Simulation summary

compound & symmetry & case & theory & remark & result \\
\hline
La$_{3}$Zn$_{2}$ & #139 & substitutional hafnium impurity at the lanthanum site (13-fold site), 1 of 15 replaced & HSE & doubtful: it includes the strain energy of another functional's geometry & substitutional energy 0.99 eV \\
(110) TiNb$_{2}$Mn$_{3}$ surface & #123 & film thickness 8.5 Å & r²SCAN & doubtful: it includes the strain energy of another functional's geometry & surface energy σ 2.32 J/m2 \\
MgSiO3 post-perovskite & Cmcm & Ir substituting for Mg, 1 in 6 & TASK & - & total spin magnetic moment of the cell 0.999 μ_B; maximum atom-resolved spin moment 0.780 μ_B \\
wolframite-type FeMoO4 & P2/c & (110) surface, 3.6 Å film & PBEsol+DMFT & - & maximum dynamically screened moment of a d shell in the paramagnetic state 3.804 μ_B; max. instantaneous d moment 3.844 μ_B \\
Mg$_{3}$Y$_{3}$Zn$_{2}$Al & #157 & neutral antisite aluminum on the magnesium sublattice, 27-atom cell, chemical potentials of the pure elements & r2SCAN+SOC & doubtful: it includes the strain energy of another functional's geometry & ΔE$_{f}$ -0.49 eV \\
Ni$_{3}$In & #194 & substitutional platinum impurity at the nickel site, 1 of 18 replaced & HSE & doubtful: the cells may differ in a second way, such as a distortion that only some of them made, so their differences needn't come from the stated change & D(E) averaged from about 0.4 eV below to about 0.4 eV above E$_{F}$ 0.273 states/eV per atom; spin polarisation near the Fermi level -13.11 %; total spin magnetic moment of the cell 12.04 μ_B; maximum atom-resolved spin moment 0.908 μ_B \\
Sr2ZnNBi & P21/m & - & r²SCAN & doubtful & CBM effective mass 0.65 m_0 \\
Sr$_{4}$NiPd$_{3}$Se$_{8}$ & #12 & - & GGA-PBEsol & - & cell volume per atom 24.8 A^3/atom \\
(101) ScW surface & #129 & film thickness 11.8 Å & HISS & - & D(E) averaged from about 0.2 eV below to about 0.2 eV above E$_{F}$ 0.787 states/eV per atom \\
SrNi$_{2}$Al$_{9}$ & #191 & - & HSE & - & D(E) averaged from about 0.4 eV below to about 0.4 eV above E$_{F}$ 0.261 states/eV per atom \\
ZnMoN2 & P63mc & (11-20) surface, 4.3 Å film & SG4 & doubtful: the gap is so narrow that the bands may be crossed or inverted & theoretical direct gap E$_{g}$,dir 0.285 eV \\
(11$\bar{2}$0) BaRhBiO$_{6}$ surface & #149 & film thickness 8.1 Å & r²SCAN & doubtful: it includes the strain energy of another functional's geometry & surface energy σ 0.73 J/m2 \\
Sb$_{4}$Se$_{3}$Te$_{3}$ & - & neutral antimony vacancy (site 2 of 4) in a sheet, 20-atom cell, chemical potentials of the pure elements & r²SCAN & - & ΔE$_{f}$ 1.78 eV \\
(110) Ba$_{3}$MgAg$_{2}$ surface & #123 & film thickness 8.6 Å & r2SCAN+SOC & doubtful & D(E) averaged from about 0.2 eV below to about 0.2 eV above E$_{F}$ 1.077 states/eV per atom \\
SrNi$_{12}$B$_{6}$ & #166 & - & HSE & - & D(E) averaged from about 0.4 eV below to about 0.4 eV above E$_{F}$ 0.324 states/eV per atom \\
(110) Rb$_{2}$AcOsO$_{6}$ surface & #225 & film thickness 12.3 Å & rMS-RPBEl & - & D(E) averaged from about 0.2 eV below to about 0.2 eV above E$_{F}$ 0.553 states/eV per atom \\